Calculated properties

| compound | space group | case | functional | result |
|---|---|---|---|---|
| Ni4AuAl3 | P4/mmm | - | DFT-r2SCAN | unit cell dimension a 3.908 Å; lattice constant c 6.431 Å |
| Sc2FeIr5B2 | P4/mbm | - | rMS-RPBEl | average DOS within approximately ±0.4 eV of the Fermi level 0.338 states/eV per atom; spin polarisation of the electronic states near the Fermi level 3.40 %; max. atomic spin moment m_s 3.238 Bohr magnetons |
| Fe3Zr2Ge | P63/mmc, hexagonal | - | DFT-HSE06 | average DOS within approximately ±0.4 eV of the Fermi level 0.454 states/eV per atom; spin polarisation of the electronic states near the Fermi level -18.70 %; max. atomic spin moment m_s 2.857 Bohr magnetons |
| Si4CGe3 | Pmm2, orthorhombic | - | AM05 | average DOS within approximately ±0.4 eV of the Fermi level 0.094 states/eV per atom |
| PtVSe4 | - | free-standing 2D crystal | DFT-r2SCAN | max. atomic spin moment m_s 1.285 Bohr magnetons |
| NbNaK2Se4(100) slab | I-42m, tetragonal | 12.0 Å thin film | TASK | EA 3.4 eV |
| HfGa2-type Al2Ti | - | Ni-on-Al substitution (next to 8 Al and 4 Ti), sublattice concentration 1/16 | DFT-r2SCAN | unit cell dimension a 3.925 Å; lattice constant c 24.07 Å; ⟨d_NN⟩ (dopant site, 12-fold coordination) 2.756 Å; relative variation of the volume per atom -1.663 % |
| Ti4AgZn | P4/mmm | - | AM05 | calculated bandgap 0.0 eV |